Calculated properties

Compound & Space group & System & Method & Formation energy [eV per atom] \\
\hline
orthorhombic Zr$_2$Zn$_2$In & Cmmm & - & DFT (r2SCAN) & -0.41 \\
cubic BaHg$_2$Bi & Fm$\bar{3}$m & - & r2SCAN+rVV10 & -0.58 \\
orthorhombic LiCuMnO$_4$ & Imma & - & DFT (r2SCAN) & -1.64 \\
Ca8La8CuCo7Nb8O48 & P1 & - & r2SCAN+U & -3.03 \\
orthorhombic Ca$_7$MgTi$_{16}$O$_{40}$ & Fmm2 & - & r2SCANh & -3.38 \\
NbPd6Cd & P4/mmm & - & DFT (r2SCAN) & -0.44 \\
BaPdIn & Pbcm & - & DFT (r2SCAN) & -0.65 \\
monoclinic CuPdSe$_4$ & P2/c & - & DFT (r2SCAN) & -0.18 \\
triclinic Ba$_4$Au$_7$GaF$_{32}$ & P1 & - & DFT (r2SCAN) & -2.23 \\
tetragonal Sr$_3$WN$_4$ & P$\bar{4}$2$_1$c & - & r2SCAN+rVV10 & -1.09 \\
rhombohedral Zr$_2$Zn$_3$Ga & R$\bar{3}$m & - & DFT (r2SCAN) & -0.46 \\
cubic Pd$_7$Au & Fm$\bar{3}$m & - & DFT (r2SCAN) & -0.02 \\
rhombohedral Ni$_{16}$P$_{32}$Se & R3 & NSP calculation & DFT (r2SCAN) & -0.35 \\
perovskite yttrium scandate & - & - & r2SCAN+rVV10 & -3.92 \\
Mn3Ge5Br16 & C2/m & - & hybrid DFT (HSE06) & -0.85 \\
hexagonal La$_3$CuGeSe$_7$ & P6$_3$ & - & HSEsol & -1.64 \\
orthorhombic Y$_3$Cu$_4$Ge$_4$ & Immm & - & DFT (r2SCAN) & -0.69 \\
monoclinic Zn$_{16}$Hf$_7$VO$_{32}$ & C2/m & - & r2SCANh & -2.46 \\
LaBi2 & Cmcm & - & r2SCAN+rVV10 & -0.88 \\
rhombohedral AlGeTe & R$\bar{3}$m & - & optB88-vdW & -0.33 \\
monoclinic ordered CuGaSe$_{1.5}$S$_{0.5}$ & C2 & - & HSEsol & -0.66 \\
TaNi9Sb2 & P4/mmm & - & DFT (PBEsol) & -0.24 \\
Sc2GeTe & P63/mmc & no spin & DFT (r2SCAN) & -1.20 \\
cubic Y$_{16}$Rh$_{15}$As & Fm$\bar{3}$m & - & DFT (r2SCAN) & -0.88 \\
monoclinic Ta$_2$Te$_3$ & C2/m & - & DFT-LDA & -0.37 \\
tetragonal Ag$_{16}$Cu$_8$P$_7$NS$_{32}$ & I$\bar{4}$ & - & r2SCANh & -0.25 \\
hexagonal Zr$_2$Ti$_2$GaC$_3$ & P6$_3$/mmc & - & DFT (r2SCAN) & -0.90 \\
monoclinic ordered CaZr$_{0.125}$Ti$_{1.875}$O$_5$ & Cm & - & r2SCANh & -3.42 \\
CsSc2Br6 & C2/m & - & r2SCAN+rVV10 & -1.92 \\
ScCu5Ga7 & Imm2 & - & DFT (r2SCAN) & -0.23 \\
tetragonal Ag$_4$Cd$_3$Al & P4/mmm & - & DFT (r2SCAN) & -0.05 \\
tetragonal La$_{11}$Au$_{12}$GaBi$_{16}$ & P$\bar{4}$ & - & DFT (PBEsol) & -0.76 \\